With r²SCAN, we obtain for Mg6RhPt5 (Cmmm) a bulk modulus of 131 GPa.